Calculated properties

HSE06 ΔSCF on r2SCAN+rVV10 geometries predicts that a Sb atom (in C4H12N2Sb; bonded to 2 N, and to N of the surface) of the adsorbed product of the step N-H* + Sb(NMe2)3 → N-Sb(NMe2)2* + HNMe2 on β-Si3N4(0001) with 6.0 NH2 and 6.0 NH per nm² (coverage 0.67 per nm²) (remark: not checked against measurements; the product may have lower forms; less sure, as electrons probably drifted into a level that the hole pulls down) has a core-level Sb 3d5/2 binding-energy shift (relative to Sb bonded to 3 N in gaseous Sb(NMe2)3) of -1.18 eV. r2SCAN ΔSCF on r2SCAN+rVV10 geometries gives a Sb atom (in Br2Sb; bonded to 2 Br, and to O of the surface) of the adsorbed product of the step O-H* + SbBr3 → O-SbBr2* + HBr on α-cristobalite SiO2(101) with 4.9 single silanols per nm² (coverage 0.61 per nm²) (remark: not checked against measurements; the product may have lower forms; less sure, as electrons probably drifted into a level that the hole pulls down) a core-level Sb 3d5/2 binding-energy shift (relative to Sb bonded to 3 Br in gaseous SbBr3) of -0.76 eV and a final-state (screening) part of the Sb 3d5/2 shift (relative to Sb bonded to 3 Br in gaseous SbBr3) of -0.50 eV.